Simulation summary

Calculations on SiGe (R3m) (under +2.4% of biaxial strain in the (0001) plane ({111} on the underlying cubic axes)) with DFT (PBEsol) yield a lattice constant a of 8.044 Å and a lattice constant c of 9.536 Å.
Calculations on Li2AuAlAs2 (R3m) with DFT (PBEsol) yield a lattice constant a of 4.267 Å, a lattice constant c of 20.77 Å, a density of 5.896 g/cm³, a mean distance to the nearest neighbour of 2.505 Å and a shortest distance between two atoms of 2.410 Å.
With DFT (r2SCAN), we obtain for zinc replacing indium (site 4 of 4) in indium gallium phosphide In4GaP5 (Cm) (1 in 12) a lattice constant a of 7.084 Å, a lattice constant b of 4.093 Å, a lattice constant c of 16.85 Å, a mean distance from the doped site to its 4 nearest neighbours of 2.382 Å and a change in volume per atom of -1.903 %.
With DFT (PBEsol), we obtain for phosphorus replacing silicon (site 5 of 5) in tin silicide Sn3Si5 (P3m1) (5% P) a lattice constant a of 4.085 Å, a lattice constant c of 13.69 Å, a mean distance from the doped site to its 4 nearest neighbours of 2.474 Å and a change in volume per atom of -0.248 %.